r²SCAN-D4//ωB97X-D3(BJ) predicts that gaseous CF3SH (name: trifluoromethanethiol) (remark: not checked against measurements) has an AEA to a weakly bound anionic complex of fragments of 0.96 eV and a vertical detachment energy (VDE) of the anion as a loosely bound fragment complex of 2.71 eV. r²SCAN+rVV10 predicts that a shorted metal-ferroelectric-metal structure of Pca2_1 Hf0.5Zr0.5O2(001) with W(110) as top and bottom electrodes (8 cation planes thick, ordered alloy, bcc W strained to fit the film, abrupt single-domain model, polarization counted from cubic fluorite, with 1 O added for each outermost cation at its top interface, polarized away from the top interface, at the interface that the polarization points away from) (remark: not checked against measurements) has an areal density of contacts between zirconium in the film and tungsten in the electrode of 11.4 per nm², a length of the shortest contact between zirconium in the film and tungsten in the electrode of 3.22 angstrom and an avg. contact length, film Zr to electrode W of 3.58 angstrom. r²SCAN-D4/SMD//B3LYP-D4 gives the Si-N cleavage reaction in the SiN_x wet etch by aqueous H3PO4 (model cluster SiF3-NH2) (3 further explicit waters, etchant at 1 mol/L, associative path) (remark: this method missed its lab check; no saddle was found, so a constrained structure stands in for it) a Gibbs free energy change at 25 °C from the separated reactants to transition state 1 (Si-O bond-forming step) of 23.9 kJ/mol. PBE0-D3(BJ)/SMD//B3LYP-D4 gives the aqueous Ge–Si oxidation reaction between H2O2 and the GeH3–SiH3 molecular cluster model of SiGe (3 further explicit waters, etchant at 1 mol/L, multistep oxidation) (remark: this method missed its lab check) a Gibbs energy change ΔG for forming the prereaction complex from the separated reactants at 25 °C of 25.3 kJ/mol, a free energy of the intermediate before bond cleavage with respect to the isolated reactants at 25 °C of 97.1 kJ/mol, a Gibbs energy of the second transition state relative to the separated reactants (Ge-O forms, Ge-Si breaks, O-O breaks and H transfer, 25 °C) of 121.7 kJ/mol and a relative Gibbs energy of the post-reaction complex (25 °C, separated reactants as zero) of -385.4 kJ/mol. transition-state theory on r²SCAN+rVV10 predicts that the reaction SiH2Cl* → SiHCl* + H* (decomposition of an adsorbed fragment; the group's H moves to a surface Si atom that is two bonds from its site, and its Si atom bonds to a surface Si atom that is bonded to its site) at two neighbouring rebonded atoms at a step's foot (Si-SiH2Cl and Si-Cl) on otherwise uncovered (2×1) Si(001) with SB steps in the rebonded configuration (4.73 nm² cell) (remark: this method missed its lab check on barriers; a bare dimer is flat rather than buckled in some state; the steps were kept buckled, though a level form with spins is lower in some methods) has a log10 k (k in s⁻¹) at 400 °C of 8.1, a log10 k (k in s⁻¹) at 600 °C of 9.2, a log10 k (k in s⁻¹) at 800 °C of 9.9 and a log10 k (k in s⁻¹) at 1000 °C of 10.4. RPBE//rev-vdW-DF2 predicts that the cyclo[CCHCHCHCHCH] surface species on copper (111) (remark: the same calculation in rev-vdW-DF2 missed its lab check) has a formation energy ΔE_f with respect to gaseous CH4 and H2 of 8.62 eV. DLPNO-CCSD(T)/CBS//B3LYP-D4 plus ωB97M-V/SMD solvation predicts that aqueous-phase Ge–H bond breaking induced by OH⁻ in the GeH(SiH3)2–H cluster representing SiGe (3 further explicit waters, etchant at 1 mol/L, direct path with no adduct) (remark: this method missed its lab check; the change with temperature is unreliable; ωB97M-V's barriers for Ge and SiGe are far above those from measured etch rates) has a log10 k (Eyring, per bond, k in s⁻¹, 80 °C, 1 M etchant) of -9.1. ωB97M-V//ωB97X-D3(BJ) predicts that the gas-phase dissociation MgCl(NMe2) → Mg(NMe2) + Cl (remark: not checked against measurements) has a 0 K bond dissociation energy of 4.91 eV. DFT (r2SCAN) gives an O atom (bonded to 2 In and 2 Ga; 3.36 Å from the defect) at interstitial H (charge +1; as a hydroxyl; nearest metals Ga at 2.4 Å, In at 2.6 Å, In at 2.8 Å, Zn at 2.9 Å and Ga at 3.1 Å) in InGaZnO4 quenched into the amorphous state at 270 K ps⁻¹ (remark: not checked against measurements; a learned potential made the glass; without the cell's charged background, about 0.2 eV higher per unit of positive charge; with the core hole its sign may differ) an O 1s binding energy shift in the initial-state approximation, relative to the O mean in the pristine film of -0.12 eV and an initial-state O 1s core-level binding energy shift relative to the same atom in the defect-free structure of 0.06 eV. PBEsol (partly with r²SCAN force constants) + T-matrix gives a substitutional Nb impurity at the Si site in β-SiC (charge +1) (remark: not checked against measurements; the defect's scattering is probably a little low; a weak resonance can come from the cell's size; from a small supercell, whose images affect the defect strongly) a resonant frequency of phonon–defect scattering of 4.9 THz. ωB97X-D3(BJ) predicts that gaseous SnOF2⁻ (doublet, anion of: difluorooxotin) has a vibrational zero-point energy of 0.127 eV. ωB97M(2)//PBE0-D3(BJ) gives the gas-phase reaction Ag(dmap) + H2O → Ag(OH) + Hdmap (dmap: 1-dimethylamino-2-propoxo) (remark: not checked against measurements) an enthalpy of reaction at 298 K of 41.0 kJ/mol.